DFT results

At the rev-vdW-DF2 level, O adatom on Mo(321) precovered with 6.3 Br atoms per nm² (A = 1.11 nm²) shows a closest O(ads)–Mo(surf) contact of 1.99 Å.